Calculated properties

compound  space group  theory  μ_tot (excl. Pm 4f and Sm 4f moments) [μB per formula unit]
Ce3Pm4SmN8  R-3m  r2SCAN meta-GGA  0.00